cubic AuLi2Tl in F-43m, cubic
functional: r2SCAN
number of electrons in occupied 5d states per Au atom: 9.7
centre of gravity of the occupied Au 5d states with respect to the Fermi energy: -4.55 eV
number of electrons in occupied 6s states per Tl atom: 1.5
centre of gravity of the occupied Tl 6s states with respect to the Fermi energy: -6.87 eV
number of electrons in occupied 6p states per Tl atom: 2.8
centre of gravity of the occupied Tl 6p states with respect to the Fermi energy: -2.33 eV

orthorhombic In3Nb12Sb in Pmmm, orthorhombic
functional: r2SCAN
number of electrons in occupied 5s states per Sb atom: 1.3
centre of gravity of the occupied Sb 5s states with respect to the Fermi energy: -10.64 eV
number of electrons in occupied 5p states per Sb atom: 3.3
centre of gravity of the occupied Sb 5p states with respect to the Fermi energy: -4.20 eV

monoclinic Au2Ca2Ga3Mg in Cm, monoclinic
functional: r2SCAN
number of electrons in occupied 5d states per Au atom: 9.6
centre of gravity of the occupied Au 5d states with respect to the Fermi energy: -5.21 eV
number of electrons in occupied 4s states per Ga atom: 1.4
centre of gravity of the occupied Ga 4s states with respect to the Fermi energy: -6.25 eV
number of electrons in occupied 4p states per Ga atom: 2.8
centre of gravity of the occupied Ga 4p states with respect to the Fermi energy: -2.67 eV

orthorhombic In2PtSc3 in Cmmm, orthorhombic
functional: r2SCAN
number of electrons in occupied 3d states per Sc atom: 1.8
centre of gravity of the occupied Sc 3d states with respect to the Fermi energy: -2.13 eV
number of electrons in occupied 5d states per Pt atom: 9.0
centre of gravity of the occupied Pt 5d states with respect to the Fermi energy: -3.78 eV
number of electrons in occupied 5s states per In atom: 1.2
centre of gravity of the occupied In 5s states with respect to the Fermi energy: -6.12 eV

hexagonal CaIrMg in P-62m, hexagonal
functional: r2SCAN
number of electrons in occupied 5d states per Ir atom: 8.9
centre of gravity of the occupied Ir 5d states with respect to the Fermi energy: -1.64 eV

Ti2O2(PO4) in C2/m
functional: r2SCAN+U
number of electrons in occupied 3d states per Ti atom: 2.0
centre of gravity of the occupied Ti 3d states with respect to the top of the valence band: -4.70 eV
number of electrons in occupied 3p states per P atom: 1.0
centre of gravity of the occupied P 3p states with respect to the top of the valence band: -8.22 eV
number of electrons in occupied 2p states per O atom: 5.0
centre of gravity of the occupied O 2p states with respect to the top of the valence band: -5.49 eV

Zr6PdZn5 in Immm
functional: r2SCAN
number of electrons in occupied 4d states per Zr atom: 3.4
centre of gravity of the occupied Zr 4d states with respect to the Fermi energy: -1.80 eV
number of electrons in occupied 4d states per Pd atom: 9.2
centre of gravity of the occupied Pd 4d states with respect to the Fermi energy: -3.67 eV
number of electrons in occupied 3d states per Zn atom: 9.9
centre of gravity of the occupied Zn 3d states with respect to the Fermi energy: -7.34 eV

orthorhombic C2CoPu in Amm2, orthorhombic
functional: r2SCAN
number of electrons in occupied 2p states per C atom: 3.1
centre of gravity of the occupied C 2p states with respect to the Fermi energy: -5.02 eV

tetragonal MgRh2Sb in P4/mmm, tetragonal
functional: r2SCAN
number of electrons in occupied 4d states per Rh atom: 8.6
centre of gravity of the occupied Rh 4d states with respect to the Fermi energy: -2.73 eV
number of electrons in occupied 5s states per Sb atom: 1.6
centre of gravity of the occupied Sb 5s states with respect to the Fermi energy: -10.90 eV
number of electrons in occupied 5p states per Sb atom: 3.4
centre of gravity of the occupied Sb 5p states with respect to the Fermi energy: -5.03 eV

trigonal CaGeIrO6 in P-31c, trigonal
functional: r2SCAN
number of electrons in occupied 2p states per O atom: 4.9
centre of gravity of the occupied O 2p states with respect to the top of the valence band: -3.16 eV

Bi2FeAlO6 in R3
functional: r2SCAN+U
number of electrons in occupied 3p states per Al atom: 0.6
centre of gravity of the occupied Al 3p states with respect to the top of the valence band: -4.37 eV
number of electrons in occupied 2p states per O atom: 5.1
centre of gravity of the occupied O 2p states with respect to the top of the valence band: -2.65 eV

orthorhombic InTe3Y in Ama2, orthorhombic
functional: r2SCAN+rVV10
number of electrons in occupied 5p states per Te atom: 4.5
centre of gravity of the occupied Te 5p states with respect to the top of the valence band: -1.91 eV